Simulation summary

LaNi2Sn2 in P4/nmm, r2SCAN structure | GGA-PBEsol | resistivity–mean free path product for transport along a, constant-λ approximation: 11.3 ×10⁻¹⁶ Ω m² | resistivity–mean free path product for transport along c, constant-λ approximation: 16.8 ×10⁻¹⁶ Ω m² | resistivity times electron mean free path (same λ for all states, from the directional mean of the conductivity): 12.7 ×10⁻¹⁶ Ω m²
methylated a-SiO$_2$ representing SiOCH, with surface densities of 2.8 nm⁻² for Si-CH$_3$ and 1.4 nm⁻² for OH, butylamine adsorbed, in-plane cell area 1.45 nm² | rev-vdW-DF2//r2SCAN+rVV10 (remark: not checked against measurements; one patch of a glass that a learned potential made; the slab may have a lower form) | E$_{ads}$ of the molecule (negative = bound): -1.03 eV
*CCHCHCHC → *CCHCHCC + *H over Cu(111) | harmonic transition-state theory on r2SCAN+rVV10//rev-vdW-DF2 (remark: the same calculation in rev-vdW-DF2 missed its lab check on barriers; a much lower path may exist) | 200 °C forward rate constant, log10(k/s⁻¹): -2.7 | 300 °C forward rate constant, log10(k/s⁻¹): 0.1 | 400 °C forward rate constant, log10(k/s⁻¹): 2.2 | log10 of the reverse rate coefficient in s⁻¹ per surface site at 300 °C, for unit coverages of the reacting species: 2.9
m-ZrO$_2$ (010) slab in vacuum (P21/c, 6 cation layers), H$_2$O coverage of 4 per 27 Å² on each side | PBEsol on r2SCAN+rVV10 geometries (remark: the same calculation in r2SCAN+rVV10 missed its lab check) | surface formation energy (mean of both faces, relative to the crystal and free H2O at 0 K): -1.1 J m⁻² | energy of adsorption on the initially bare film, per H$_2$O (negative when energetically favoured): -1.015 eV